Calculated properties

## HfO2 [Pca21], F on O's site, site 4a at 0.13 0.43 0.36
r²SCAN with HSE06 band edges results
zero phonon line (hole capture at charge 0): 5.41 eV
relaxation energy (hole capture at charge 0): 1.05 eV
mean phonon energy (hole capture at charge 0): 60 meV
lower bound on the Huang Rhys factor (hole capture at charge 0): 17.6
classical barrier to nonradiative capture (hole capture at charge 0): 4.49 eV
emission peak if radiative (hole capture at charge 0): 4.35 eV

## BeSnP2 [I-42d, tetragonal], hydrogen at an interstitial site
r²SCAN with HSE06 band edges results
zero phonon line (hole capture at charge -1): 0.83 eV
relaxation energy (hole capture at charge -1): 0.22 eV
mean phonon energy (hole capture at charge -1): 31 meV
lower bound on the Huang Rhys factor (hole capture at charge -1): 7.1
classical barrier to nonradiative capture (hole capture at charge -1): 0.42 eV
emission peak if radiative (hole capture at charge -1): 0.61 eV

## NASICON-type NaHf2(AsO4)3, substitutional aluminum impurity at the hafnium site
r²SCAN with HSE06 band edges results
remark: further charges may be stable
zero phonon line (electron capture at charge 0): 4.52 eV
relaxation energy (electron capture at charge 0): 1.42 eV
mean phonon energy (electron capture at charge 0): 70 meV
lower bound on the Huang Rhys factor (electron capture at charge 0): 20.3
classical barrier to nonradiative capture (electron capture at charge 0): 1.70 eV
emission peak if radiative (electron capture at charge 0): 3.10 eV

## delafossite LaCuO2 [R-3m, rhombohedral], substitutional fluorine impurity at the oxygen site
r²SCAN with HSE06 band edges results
zero phonon line (hole capture at charge 0): 2.76 eV
relaxation energy (hole capture at charge 0): 0.97 eV
mean phonon energy (hole capture at charge 0): 34 meV
classical barrier to nonradiative capture (hole capture at charge 0): 0.82 eV
emission peak if radiative (hole capture at charge 0): 1.79 eV
emission width at 300 K (hole capture at charge 0): 0.56 eV